DFT results

compound; system; functional; remark; effective correlation energy U for charge state 0 [eV]
amorphous O₇₅W₂₅; Cl in an interstitial position, mean over sites; HSE06 hybrid DFT; "this method failed its lab check; a learned potential made the glass"; -1.36